Within PBEsol, trigonal ordered CdSe0.5Te0.5 (11-20) (P3m1) (8.8 Å thick film) is found to have an electron affinity of 3.94 eV.
A (1 0 0)-oriented surface of monoclinic In6Al intermetallic (C2/m) (17.5 Å thick film) was studied in r2SCAN, where its E_vac − E_F equals 3.98 eV.